DFT results

Compound; Space group; Functional; Result
La₁₀Si₃Sb₃; No. 189; r²SCAN; "number of 5s electrons per antimony atom in filled states 1.5; occupied Sb 5s band centre relative to E_F -9.39 eV; number of 5p electrons per antimony atom in filled states 3.6; occupied Sb 5p band centre relative to E_F -2.71 eV"
MoRuB; Pnma; r²SCAN; "number of 4d electrons per molybdenum atom in filled states 5.1; occupied Mo 4d band centre relative to E_F -3.09 eV; number of 4d electrons per ruthenium atom in filled states 7.1; occupied Ru 4d band centre relative to E_F -3.52 eV; number of 2p electrons per boron atom in filled states 2.4; occupied B 2p band centre relative to E_F -4.32 eV"
ZnGa₈; No. 139; r²SCAN; "number of 3d electrons per zinc atom in filled states 9.9; occupied Zn 3d band centre relative to E_F -7.80 eV; number of 4s electrons per gallium atom in filled states 1.2; occupied Ga 4s band centre relative to E_F -5.30 eV; number of 4p electrons per gallium atom in filled states 1.9; occupied Ga 4p band centre relative to E_F -4.55 eV"
Sc₆As₂P₃S; No. 12; r²SCAN; "number of 3d electrons per scandium atom in filled states 1.8; occupied Sc 3d band centre relative to E_F -3.14 eV; number of 4s electrons per arsenic atom in filled states 1.6; occupied As 4s band centre relative to E_F -11.08 eV; number of 4p electrons per arsenic atom in filled states 4.1; occupied As 4p band centre relative to E_F -2.94 eV"
La5CoRe3O16; P-1; r²SCAN+U; "number of 5d electrons per lanthanum atom in filled states 1.1; La 5d-band center vs. VBM (occupied states) -5.01 eV; number of 4f electrons per lanthanum atom in filled states 0.2; La 4f-band center vs. VBM (occupied states) -3.94 eV; number of 3d electrons per cobalt atom in filled states 7.2; Co 3d-band center vs. VBM (occupied states) -4.02 eV"
Y₂IrSi₃; No. 194; r²SCAN; "number of 4d electrons per yttrium atom in filled states 2.1; occupied Y 4d band centre relative to E_F -2.80 eV; number of 5d electrons per iridium atom in filled states 8.2; occupied Ir 5d band centre relative to E_F -2.99 eV; number of 3p electrons per silicon atom in filled states 2.9; occupied Si 3p band centre relative to E_F -3.70 eV"
La₃AgIn₃Ge₂; No. 189; r²SCAN; "number of 5d electrons per lanthanum atom in filled states 2.2; occupied La 5d band centre relative to E_F -2.20 eV; number of 4f electrons per lanthanum atom in filled states 0.1; occupied La 4f band centre relative to E_F -1.61 eV; number of 4d electrons per silver atom in filled states 9.7; occupied Ag 4d band centre relative to E_F -5.45 eV"
Mn₂NiPd₅; No. 139; r²SCAN; "number of 3d electrons per manganese atom in filled states 5.5; occupied Mn 3d band centre relative to E_F -2.83 eV; number of 3d electrons per nickel atom in filled states 8.8; occupied Ni 3d band centre relative to E_F -1.70 eV; number of 4d electrons per palladium atom in filled states 9.4; occupied Pd 4d band centre relative to E_F -2.93 eV"
VIrSi; No. 187; r²SCAN; "number of 3d electrons per vanadium atom in filled states 3.9; occupied V 3d band centre relative to E_F -1.89 eV; number of 5d electrons per iridium atom in filled states 8.0; occupied Ir 5d band centre relative to E_F -3.72 eV; number of 3p electrons per silicon atom in filled states 2.9; occupied Si 3p band centre relative to E_F -4.54 eV"
Y₄ScMg₅; No. 123; r²SCAN; "number of 4d electrons per yttrium atom in filled states 2.5; occupied Y 4d band centre relative to E_F -1.08 eV; number of 3d electrons per scandium atom in filled states 2.0; occupied Sc 3d band centre relative to E_F -0.88 eV"
NbVAl₂; No. 139; r²SCAN; "number of 4d electrons per niobium atom in filled states 4.5; occupied Nb 4d band centre relative to E_F -2.27 eV; number of 3d electrons per vanadium atom in filled states 3.9; occupied V 3d band centre relative to E_F -1.72 eV; number of 3p electrons per aluminum atom in filled states 2.3; occupied Al 3p band centre relative to E_F -3.51 eV"
Ba3Sr; Immm; r²SCAN; "number of 5p electrons per barium atom in filled states 6.0; occupied Ba 5p band centre relative to E_F -14.76 eV"
La8RuRh3; C222; r²SCAN; "number of 5d electrons per lanthanum atom in filled states 2.0; occupied La 5d band centre relative to E_F -1.80 eV; number of 4f electrons per lanthanum atom in filled states 0.2; occupied La 4f band centre relative to E_F -2.07 eV; number of 4d electrons per ruthenium atom in filled states 7.4; occupied Ru 4d band centre relative to E_F -2.15 eV"
La₃NpO₈; No. 63; r²SCAN; "number of 5d electrons per lanthanum atom in filled states 1.1; La 5d-band center vs. VBM (occupied states) -2.15 eV; number of 4f electrons per lanthanum atom in filled states 0.2; La 4f-band center vs. VBM (occupied states) -1.26 eV; number of 6d electrons per neptunium atom in filled states 1.7; Np 6d-band center vs. VBM (occupied states) -3.54 eV"
Y7ScO12; C2/c; r²SCAN; "number of 4d electrons per yttrium atom in filled states 1.2; Y 4d-band center vs. VBM (occupied states) -1.95 eV; number of 3d electrons per scandium atom in filled states 1.1; Sc 3d-band center vs. VBM (occupied states) -1.88 eV; number of 2p electrons per oxygen atom in filled states 4.9; O 2p-band center vs. VBM (occupied states) -1.39 eV"
silicon monoselenide (SiSe); No. 74; r²SCAN+rVV10; "number of 3p electrons per silicon atom in filled states 2.5; number of 4p electrons per selenium atom in filled states 4.4; Se 4p-band center vs. VBM (occupied states) -3.69 eV"
Ba₆Te₃Se₂S; No. 12; r²SCAN+rVV10; "number of 4p electrons per selenium atom in filled states 5.5; Se 4p-band center vs. VBM (occupied states) -1.28 eV; number of 3p electrons per sulfur atom in filled states 5.5; S 3p-band center vs. VBM (occupied states) -1.41 eV"
V₄Mn₂Zn₃C₃; No. 15; r²SCAN; "number of 2p electrons per carbon atom in filled states 3.4; occupied C 2p band centre relative to E_F -4.60 eV"
NbPt2Zn; P4/mmm; r²SCAN; "number of 4d electrons per niobium atom in filled states 4.2; occupied Nb 4d band centre relative to E_F -2.81 eV; number of 5d electrons per platinum atom in filled states 9.0; occupied Pt 5d band centre relative to E_F -4.02 eV; number of 3d electrons per zinc atom in filled states 10; occupied Zn 3d band centre relative to E_F -7.65 eV"
PrMo₆Se₈ Chevrel phase; -; r²SCAN; "number of 5d electrons per praseodymium atom in filled states 1.8; number of 4d electrons per molybdenum atom in filled states 5.2; occupied Mo 4d band centre relative to E_F -2.45 eV; number of 4p electrons per selenium atom in filled states 4.4; occupied Se 4p band centre relative to E_F -3.53 eV"
HfNiPd; No. 38; r²SCAN; "number of 5d electrons per hafnium atom in filled states 3.0; occupied Hf 5d band centre relative to E_F -2.94 eV; number of 3d electrons per nickel atom in filled states 8.9; occupied Ni 3d band centre relative to E_F -1.83 eV; number of 4d electrons per palladium atom in filled states 9.2; occupied Pd 4d band centre relative to E_F -4.03 eV"
Ca2Pt6AlB; R-3m; r²SCAN; "number of 5d electrons per platinum atom in filled states 9.1; occupied Pt 5d band centre relative to E_F -3.15 eV; number of 3p electrons per aluminum atom in filled states 2.4; occupied Al 3p band centre relative to E_F -3.58 eV; number of 2p electrons per boron atom in filled states 2.7; occupied B 2p band centre relative to E_F -5.18 eV"
C₁₄H₁₁ClF₃N; No. 2; r²SCAN+rVV10; "number of 2p electrons per carbon atom in filled states 2.7; C 2p-band center vs. VBM (occupied states) -5.19 eV; number of 1s electrons per hydrogen atom in filled states 0.7; H 1s-band center vs. VBM (occupied states) -6.14 eV; number of 2p electrons per nitrogen atom in filled states 3.5; N 2p-band center vs. VBM (occupied states) -6.94 eV"
Hf2CoSn2; C2/m; r²SCAN; "number of 5d electrons per hafnium atom in filled states 3.1; occupied Hf 5d band centre relative to E_F -2.23 eV; number of 3d electrons per cobalt atom in filled states 7.9; occupied Co 3d band centre relative to E_F -1.99 eV; number of 5s electrons per tin atom in filled states 1.3; occupied Sn 5s band centre relative to E_F -8.22 eV"
TlAg3Cl2F6; C2/m; r²SCAN; "number of 3p electrons per chlorine atom in filled states 5.4; Cl 3p-band center vs. VBM (occupied states) -3.08 eV; number of 2p electrons per fluorine atom in filled states 5.6; F 2p-band center vs. VBM (occupied states) -3.34 eV"
CaLaCo₄B₄; No. 123; r²SCAN; "number of 5d electrons per lanthanum atom in filled states 2.1; occupied La 5d band centre relative to E_F -2.98 eV; number of 4f electrons per lanthanum atom in filled states 0.2; occupied La 4f band centre relative to E_F -2.16 eV; number of 3d electrons per cobalt atom in filled states 7.9; occupied Co 3d band centre relative to E_F -2.38 eV"
CsKPaCl₆; No. 163; r²SCAN+rVV10; "number of 5p electrons per cesium atom in filled states 6.0; Cs 5p-band center vs. VBM (occupied states) -8.79 eV; number of 3p electrons per potassium atom in filled states 6.0; K 3p-band center vs. VBM (occupied states) -14.35 eV; number of 6d electrons per protactinium atom in filled states 2.2; number of 5f electrons per protactinium atom in filled states 1.8"
Y₂Ir₄CuSi₃; No. 115; r²SCAN; "number of 4d electrons per yttrium atom in filled states 2.0; occupied Y 4d band centre relative to E_F -3.11 eV; number of 5d electrons per iridium atom in filled states 8.2; occupied Ir 5d band centre relative to E_F -3.42 eV; number of 3d electrons per copper atom in filled states 9.7; occupied Cu 3d band centre relative to E_F -3.25 eV"
ZrCuSn₂; No. 129; r²SCAN; "number of 4d electrons per zirconium atom in filled states 3.3; occupied Zr 4d band centre relative to E_F -2.04 eV; number of 3d electrons per copper atom in filled states 9.7; occupied Cu 3d band centre relative to E_F -3.30 eV; number of 5s electrons per tin atom in filled states 1.4; occupied Sn 5s band centre relative to E_F -7.69 eV"
La₄As₃O₄; No. 38; r²SCAN; "number of 4p electrons per arsenic atom in filled states 3.6; occupied As 4p band centre relative to E_F -2.05 eV; number of 2p electrons per oxygen atom in filled states 4.7; occupied O 2p band centre relative to E_F -3.53 eV"
MgTe; F-43m; r²SCAN+rVV10; "number of 5s electrons per tellurium atom in filled states 1.9; Te 5s-band center vs. VBM (occupied states) -9.86 eV; number of 5p electrons per tellurium atom in filled states 5.3; Te 5p-band center vs. VBM (occupied states) -1.39 eV"
Sc₄As₂SeS; No. 10; r²SCAN; "number of 4p electrons per selenium atom in filled states 4.8; occupied Se 4p band centre relative to E_F -5.03 eV; number of 3p electrons per sulfur atom in filled states 4.8; occupied S 3p band centre relative to E_F -5.25 eV"